First-principles data

formula & symmetry & functional & result \\
\hline
cerium protactinium selenide CePaSe₄ & P4/mmm & r2SCAN+rVV10 & on-site magnetic moment m_Ce 0.91 μB; on-site magnetic moment m_Pa 0.16 μB \\
Cr₃FeNi₁₂ intermetallic & P4/mmm & r²SCAN & on-site magnetic moment m_Fe 3.20 μB \\
copper platinum chromium oxide CuPtCrO₆ & C2/c & r2SCAN+U & on-site magnetic moment m_Cu 0.79 μB; on-site magnetic moment m_Pt 0.30 μB; on-site magnetic moment m_Cr -1.69 μB \\
GeNpSe₃Tl & P2₁/m & r2SCAN+rVV10 & on-site magnetic moment m_Np 3.70 μB \\
manganese plutonium fluoride MnPuF₆ & Fm-3m & r2SCAN+U & on-site magnetic moment m_Mn 4.15 μB; on-site magnetic moment m_Pu 3.71 μB \\
Fe₄Pt₅ intermetallic & I4/mmm & r²SCAN & on-site magnetic moment m_Fe 3.34 μB \\
Br₂ClMn & Pnna & r2SCAN+U+rVV10 & on-site magnetic moment m_Mn 4.02 μB; on-site magnetic moment m_Br -0.11 μB \\
barium rhodium fluoride BaRhF₆ & R-3m & r²SCAN & on-site magnetic moment m_Rh 0.58 μB \\
lithium strontium protactinium fluoride Li₂SrPaF₈ & I-4 & r²SCAN & on-site magnetic moment m_Pa 0.82 μB \\
ScTaSn & P4/nmm & r²SCAN & on-site magnetic moment m_Sc 0.19 μB; on-site magnetic moment m_Ta 0.06 μB \\
cesium chromium uranium sulfide CsCrUS₄ & P-1 & r2SCAN+rVV10 & on-site magnetic moment m_Cr 2.52 μB; on-site magnetic moment m_U 2.00 μB \\
sodium lithium cerium chloride Na₂LiCeCl₆ & P2₁/c & r2SCAN+U & on-site magnetic moment m_Ce 0.99 μB \\
Ba₁₀NbNiO₃₀Ti₈ & I4/mmm & r2SCAN+U & on-site magnetic moment m_Ni 1.41 μB \\
TaFeRu2 & Fm-3m & r²SCAN & on-site magnetic moment m_Ta -0.03 μB; on-site magnetic moment m_Fe 3.48 μB; on-site magnetic moment m_Ru 0.70 μB \\
titanium niobium gold nitride Ti₂NbAuN & P4/mmm & r²SCAN & on-site magnetic moment m_Nb 0.10 μB \\
CuPu3S6 & Cmc21 & r²SCAN & on-site magnetic moment m_Cu -0.15 μB \\